Within PET-OMat-S (machine-learned potential), a (112̄0)-oriented surface of Al₃As₂P (P3m1, No. 156) (film thickness 8.0 Å) is found to have a surface energy of 0.74 J/m2.
Within rSCAN, a (100)-oriented surface of ordered Hf₀.₅Ti₀.₅O₂ (I4̄m2, No. 119) (film thickness 3.9 Å) (remark: doubtful: it includes the strain energy of another functional's geometry) is found to have a surface energy of 0.85 J/m2.
A (112̄0)-oriented surface of AlInO₃ (R3m, No. 160) (film thickness 8.2 Å) was studied in GGA-PBE, where its surface energy equals 1.16 J/m2.
Within GGA-PBEsol, a (111)-oriented surface of fcc Rh (film thickness 4.4 Å) is found to have a surface energy of 2.38 J/m2.
Within GGA-PBE, a (100)-oriented surface of Al₂NiTa (I4̄m2, No. 119) (film thickness 5.7 Å) is found to have a surface energy of 1.96 J/m2.
Within GGA-PBEsol, a (110)-oriented surface of ordered Ta₀.₂₅Nb₀.₇₅ (Fm3̄m, No. 225) (film thickness 6.9 Å) is found to have a surface energy of 2.40 J/m2.
A (001)-oriented surface of NbO₄Y (P2/c, No. 13) (film thickness 13.1 Å) was studied in PW91 (remark: doubtful: it includes the strain energy of another functional's geometry), where its surface energy equals 0.77 J/m2.
Within GGA-PBEsol, a (100)-oriented surface of ordered PbS₀.₅Se₀.₅ (P4/nmm, No. 129) (film thickness 8.6 Å) is found to have a surface energy of 0.33 J/m2.
A (100)-oriented surface of AgCuO (P4₃22, No. 95) (film thickness 13.2 Å) was studied in GGA-PBEsol, where its surface energy equals 0.79 J/m2.
A (110)-oriented surface of NaCl-type BiSc (film thickness 10.5 Å) was studied in PET-OMAD-S (machine-learned potential), where its surface energy equals 1.01 J/m2.
The (100) surface of SnSiO4 (Pmn21) (7.5 Å film) was studied in RPBE (remark: doubtful: it includes the strain energy of another functional's geometry), where its surface energy equals 1.11 J/m2.
Within GGA-PBE, a (112̄0)-oriented surface of ordered AlAs₀.₅Sb₀.₅ (R3m, No. 160) (film thickness 8.5 Å) is found to have a surface energy of 0.55 J/m2.